Calculated properties

At the r²SCAN level, CsAgI$_2$(110) (Cmc2$_1$) (remark: perhaps lowered by a distortion) shows an E$_{surf}$ of 0.14 J m-2. According to the RPA on formation and cohesion (on r2SCAN's orbitals), K$_2$BaTe$_2$ (P4/nmm) has a random-phase-approximation (RPA) formation energy of -1.49 eV atom⁻¹. At the r²SCAN level, Zn$_3$BN$_3$ (Pnma) shows a volume per atom of 11.6 Å3/atom. Experiment gives AgI (F-43m) an electronic permittivity of 4.9 (zincblende). At the r²SCAN level, gamma-AgI shows a r2SCAN high-frequency relative permittivity of 4.63. At the r²SCAN level, Sc$_2$ZrO$_5$ (Cmc2$_1$) shows a formation energy from the elements of -3.79 eV atom⁻¹. According to r2SCAN+U with spin-orbit coupling, FeO$_3$ (C2/m) has a magnetic canting angle θ of 1.34 degrees and a weak ferromagnetic component of the moment per magnetic ion of 0.112 Bohr magnetons. According to r2SCAN+rVV10, BiRuO5 (P-1) has a maximum local magnetic moment of 1.32 Bohr magnetons, a net magnetization of 0.00 T and an energetic preference for ferromagnetism over the lowest-lying alternative ordering of -211 meV per magnetic atom. At the r²SCAN level, Ga$_5$RuO$_4$ (C2/m) shows a volume per atom of 12.1 Å3/atom. According to r2SCAN+U, MnFeF$_5$ (C2/c) has a volume per atom of 13.2 Å3/atom. According to r2SCAN+rVV10, La2Th3 (R-3m) has a volume per atom of 32.9 Å3/atom. At the r²SCAN level, InVO4 (Cmmm) shows a formation energy from the elements of -2.10 eV atom⁻¹. According to r2SCAN+rVV10, Sn$_2$VO$_4$F (P2$_1$/c) has a density ρ of 4.87 g/cc, an energy above the convex hull of competing phases of 117 meV/atom and a cohesive energy of 5.13 eV atom⁻¹.